DFT results

[PBEsol] Zr3Si2O10 in C2/m: atomic volume = 11.6 Å³ per atom
[rev-vdW-DF2] Pb2SnO3 in P2_1/m, uniaxial strain ε = -3.6% along [100]: directionally averaged hole effective mass (harmonic mean) = 1.446 m_0, strain energy = 2.230 meV per atom, uniaxial normal stress (compression negative) = -0.794 GPa
[HSE06] 2H-CuInO2 in P63/mmc: theoretical direct gap E_g,dir = 2.633 eV
[PBE] WSeTe, two-dimensional crystal, uniaxially strained by +3% along a shortest lattice vector: vacuum work function = 4.68 eV
[PBEsol] IrCoAl4 in P4/mmm: ΔE_f = -0.55 eV atom⁻¹
[LDA] C, sheet, +2% biaxial strain in its plane: strain energy = 26.66 meV per atom, average in-plane stress σ_2D (+ tensile, − compressive) = 7.866 N/m
[HSE06+D3(BJ)] InBAsSb in Pmm2: theoretical E_gap = 0.00 eV
[LAK] HfSnSe4 in Cmmm: density of electronic states g(E) within roughly 0.2 eV on either side of the Fermi level = 0.104 states/eV per atom
[LDA] thortveitite-type Zn2V2O7 (remark: doubtful): m_e* = 1.30 m_0
[PET-MAD-S 1.6 (machine-learned potential)] VSi2 in Fddd (remark: without LO-TO splitting): highest optical phonon frequency at Γ = 491 cm-1
[PBE0] wurtzite GaAs: theoretical E_gap = 1.66 eV; vs measured: GaAs (phase not stated): band gap 1.42 eV (298 K, direct, intrinsic)
[SevenNet-l3i5 (machine-learned potential)] SnSiO4 in C222_1: ΔE_f = -2.04 eV atom⁻¹
[r²SCAN] HfWTi2O8 in Imm2, uniaxial strain ε = -0.8% along [010]: lattice parameter a = 6.585 Å, cell length b = 6.623 Å, unit-cell edge length c = 6.147 Å, density ρ = 7.261 g/cm^3, ⟨d_NN⟩ = 1.977 Å, d_min(Ti–first shell) = 1.967 Å
[PBE] WRe in Cmmm: density of electronic states g(E) within roughly 0.2 eV on either side of the Fermi level = 0.850 states/eV per atom, avg. Fermi velocity v_F = 6.783 10⁵ m/s, Voigt–Reuss–Hill shear modulus = 139.7 GPa, modulus of elasticity (Hill average) = 367.5 GPa, Poisson's ratio ν_H in the Hill approximation = 0.315, polycrystalline longitudinal sound velocity = 5.117 km/s
[PBEsol] Ga3Al4P2As5 in Cm, -3% biaxial strain in the (010) plane: m_e* = 0.33 m_0
[r²SCAN] CoTi in Pm-3m, in the unit cell of CoGa: magnetization M = 0.44 Bohr magnetons per atom
[rev-vdW-DF2] PbCdTe2 in Cm: ΔE_f = -0.23 eV atom⁻¹
[r²SCAN] HfSi6C7 in R3m: directionally averaged hole effective mass (harmonic mean) = 0.790 m_0
[PET-OMAD-S (machine-learned potential)] ZrWGeSi3 in Amm2: lowest zone-center optical phonon frequency (negative if imaginary) = 129.7 cm-1
[r²SCAN] In2GaAl3As6 in P3m1: ΔE_f = -0.49 eV atom⁻¹
[HSE06] Al2PAs in P-4m2: theoretical direct gap E_g,dir = 2.186 eV
[HSE06] Pb3Ti2SiO9 in P4/mmm: theoretical E_gap = 2.26 eV
[PBE] RhCo3Ni4Al8 in P4/mmm, +2.25% [110]/[001] shear strain: theoretical E_gap = 0.00 eV
[PET-OMat-S (machine-learned potential)] MnCoNi2 in Pmmm: bulk modulus = 157 GPa